Calculated properties

Q: What does HSE06 give for Mn substitutional at the Zr site of freestanding single-layer 1T-ZrS<sub>2</sub> (remark: such values missed their lab check)?
A: The (0/−1) CTL above the VBM is 0.99 eV, the (0/−1) CTL below the CBM is 1.06 eV, the vacuum-aligned ε(0/-1) is -6.12 eV, the (−1/−2) CTL above the VBM is 1.61 eV, the (−1/−2) CTL below the CBM is 0.45 eV and the vacuum-aligned ε(-1/-2) is -5.50 eV.

Q: What does LAK + Landauer transport give for the Al-terminated θ-CuAl2(110) / Si-terminated fluorite CoSi2(111) junction (bottom-up sequence, lattice matching 4:7 (surface cells), largest strain 1.8%, in-plane rotation of close-packed rows 9° per successive crystal) (remark: the same calculation in r2SCAN missed its lab check on sharp joins of pure metals; an idealized interface; may not be converged; a lower structure may exist)?
A: The area-normalized resistance is 2.16 fΩ m², the mean electron reflection probability 1 − ⟨T⟩, incident from the bottom CuAl<sub>2</sub> lead is 66.3 %, the mean electron reflection probability for incidence from the upper CoSi<sub>2</sub> is 63.6 % and the Landauer conductance per unit area is 0.3003 ×10¹⁵ S/m².

Task: estimate the ωB97X-D3(BJ) result for the product complex of the gas-phase reaction Hf(N(CH3)2)3Cp + Si(OH)(NH2)3 → Hf(OSi(NH2)3)(N(CH3)2)3 + CpH (singlet; second reactant: a molecular model of a silanol on nitride; surface modeled: silicon nitride).
Answer: entropy change from the isolated reactants at 298 K and 1 bar -187.1 J/(mol K), Hf–N distance for the extra bond between the two reactants 2.45 Å, order of the additional hafnium-nitrogen bond between the two reacting species from Mayer analysis 0.36 and Hirshfeld group charge Q of the atoms originating from the first reactant 0.10 e

Task: estimate the rev-vdW-DF2//r2SCAN+rVV10 result for the reaction Hf(hfac)3* + Cl* + Hhfac(g) → Hf(hfac)4* + HCl(g) at a top Hf atom (originally bonded to 4 O and 3 Cl) on chlorinated monoclinic HfO2(-111), with 9.2 Cl per nm² (1.31 nm² cell) (remark: not checked against measurements; a state may be metastable; crowded by its periodic images; includes the strain of a crowded layer; may include a rearrangement of the surface).
Answer: reaction energy of the ligand's uptake -0.05 eV

Task: estimate the r²SCAN result for the intrinsic SF on (111) in AlSb (F-43m) (stretched by 3% perpendicular to the plane, with the work term for that constant stress included).
Answer: excess volume per unit fault area, ΔV/A 0.022 Å and change in electron potential energy across the fault in the direction of the cation face 0.004 eV

Task: estimate the PBEsol (partly with r2SCAN force constants) + T-matrix and Boltzmann transport result for Sb on Ga's site in beta-Ga2O3 (C2/m) (octahedral Ga site, charge +2, no free-carrier scattering, 1e20 defects/cm³) (remark: the same calculation in r2SCAN missed its lab check on dopants that give free carriers).
Answer: average phonon-defect relaxation rate 1/τ at 1.5 THz, mass mismatch only 0.34 ns⁻¹, average phonon-defect relaxation rate 1/τ at 2 THz, mass mismatch only 1.6 ns⁻¹, average phonon-defect relaxation rate 1/τ at 3 THz, mass mismatch only 17 ns⁻¹, average phonon-defect relaxation rate 1/τ at 4 THz, mass mismatch only 27 ns⁻¹ and average phonon-defect relaxation rate 1/τ at 6 THz, mass mismatch only 12 ns⁻¹

Task: estimate the r2SCAN-D4//ωB97X-D3(BJ) result for the gas-phase dissociative ionization e⁻ + CuCp(CO) → CuCp + CO⁺ + 2 e⁻ (remark: not checked against measurements).
Answer: thermodynamic threshold (T = 0 K) 16.45 eV

Task: estimate the PBEsol ΔSCF on r2SCAN+rVV10 geometries result for a surface Al atom (bonded to 3 O and F, and to F of the adsorbate; 3.0 Å below the adsorbate-free surface's top heavy atom) beside reacted HF (split into F (on Al) and H (on O)) on a-Al<sub>2</sub>O<sub>3</sub> (7.2 F/nm²) (adsorbed at a surface density of 0.90 × 10¹⁴ per cm²) (remark: its lab check passed, but had no case like this; one small patch, and a learned potential made the glass; the surface is metastable, as it has a lower form; its calibration, in a metal, may not carry over; other products may be lower).
Answer: Al 2p3/2 binding energy (referenced to the vacuum level of the adsorbate-free surface, calibrated to one measured line) 81.28 eV